DFT results

Q: What does r²SCAN give for an interstitial Cl atom in cubic perovskite strontium titanate (remark: the guest may have taken a host atom's site)?
A: The nearest-neighbour distance dNN of Cl (neighbour: Ti), charge +1 is 2.29 Å and the nearest-neighbour distance dNN of Cl (neighbour: Ti), charge -1 is 2.32 Å.

Q: What does r²SCAN give for interstitial Cl in tetragonal PbTiO3 (P4mm) (remark: the guest may have taken a host atom's site)?
A: The nearest-neighbour distance dNN of Cl (neighbour: Ti), charge +1 is 2.46 Å and the nearest-neighbour distance dNN of Cl (neighbour: Ti), charge -1 is 2.46 Å.